First-principles data

| Compound | Symmetry | System | Functional | Remark | Result |
|---|---|---|---|---|---|
| (1 0 1)-oriented Ba₅Sr₄Mg surface | P4/mmm, no. 123 | 8.6 Å slab | r²SCAN | - | average nearest-neighbor distance 4.104 Å; film thickness (nucleus to nucleus) 8.551 Å; minimum distance between any two atoms 3.785 Å |
| Sr₂CoPtO₆ | - | thin film exposing the (100) face, approximately 8 Å thick, with S on the outermost O sites | PBEsol | - | average nearest-neighbor distance 2.061 Å; geometric thickness (center to center of the outermost atoms) 8.955 Å; first-neighbor distance from a substitutional site to the film's host atoms 2.057 Å |
| GaF3 | R-3c | (10-10) surface, 4.3 Å film | HSE06 | doubtful: the cells may differ in a second way, such as a distortion that only some of them made, so their differences needn't come from the stated change | average nearest-neighbor distance 1.824 Å; film thickness (nucleus to nucleus) 4.956 Å; minimum distance between any two atoms 1.719 Å |
| (1 1 0)-oriented TiTa₂NbC₄ surface | P4mm, no. 99 | 6.6 Å slab | r²SCAN | - | average nearest-neighbor distance 2.136 Å; film thickness (nucleus to nucleus) 4.584 Å; minimum distance between any two atoms 2.074 Å |
| LaScRhSi2 | I-4m2 | (100) surface, 8.3 Å film | r²SCAN | - | average nearest-neighbor distance 2.601 Å; film thickness (nucleus to nucleus) 6.418 Å; minimum distance between any two atoms 2.397 Å |
| (10-10)-oriented IrNi surface | R-3m, no. 166 | 6.1 Å slab | r²SCAN | - | average nearest-neighbor distance 2.488 Å; film thickness (nucleus to nucleus) 5.087 Å; minimum distance between any two atoms 2.449 Å |
| (1 1 0)-oriented YScIn₂N₄ surface | P4mm, no. 99 | 7.0 Å slab | HSE06 | - | average nearest-neighbor distance 2.246 Å; film thickness (nucleus to nucleus) 4.816 Å; minimum distance between any two atoms 2.174 Å |
| Zr₃Se | - | thin film exposing the (110) face, approximately 8 Å thick, with Hf on the outermost Zr sites | PBEsol | - | average nearest-neighbor distance 2.762 Å; geometric thickness (center to center of the outermost atoms) 5.507 Å; first-neighbor distance from a substitutional site to the film's host atoms 2.690 Å |
| (0 0 1)-oriented ZrIrGa₂ surface | Cmcm, no. 63 | 12.8 Å slab | r²SCAN | - | average nearest-neighbor distance 2.593 Å; film thickness (nucleus to nucleus) 12.17 Å; minimum distance between any two atoms 2.500 Å |
| (1 0 0)-oriented MoIr₈ surface | I4/mmm, no. 139 | 12.2 Å slab | r²SCAN | - | average nearest-neighbor distance 2.630 Å; film thickness (nucleus to nucleus) 10.68 Å; minimum distance between any two atoms 2.581 Å |
| Pd₂AgSb | - | thin film exposing the (110) face, ≈9-Å-thick layer with the outermost Ag substituted by Cu, indices in the ordered crystal's lattice basis | PBEsol | - | average nearest-neighbor distance 2.641 Å; geometric thickness (center to center of the outermost atoms) 7.071 Å; first-neighbor distance from a substitutional site to the film's host atoms 2.574 Å |
| (11-20)-oriented CsLiTlBi surface | R3m, no. 160 | 7.3 Å slab | HSE06 | - | average nearest-neighbor distance 3.113 Å; film thickness (nucleus to nucleus) 5.798 Å; minimum distance between any two atoms 2.805 Å |
| SrAu2Al2 | - | (100) film, about 9 Å thick (on the ordered crystal's own axes), with Ga for the outermost Al | PBEsol | - | average nearest-neighbor distance 2.695 Å; geometric thickness (center to center of the outermost atoms) 6.498 Å; first-neighbor distance from a substitutional site to the film's host atoms 2.569 Å |
| (0 1 0)-oriented FrSeO₂F surface | P2₁/m, no. 11 | 9.9 Å slab | HSE06 | - | average nearest-neighbor distance 1.966 Å; film thickness (nucleus to nucleus) 8.915 Å; minimum distance between any two atoms 1.620 Å |
| AuCoS2 | R-3m | (10-10) surface, 5.7 Å film | r²SCAN | - | average nearest-neighbor distance 2.200 Å; film thickness (nucleus to nucleus) 5.646 Å; minimum distance between any two atoms 2.075 Å |
| AuBiO₂ | - | thin film exposing the (001) face, ≈12-Å-thick layer with the outermost Bi substituted by As, indices in the ordered crystal's lattice basis | PBEsol | - | average nearest-neighbor distance 1.984 Å; geometric thickness (center to center of the outermost atoms) 8.959 Å; first-neighbor distance from a substitutional site to the film's host atoms 1.805 Å |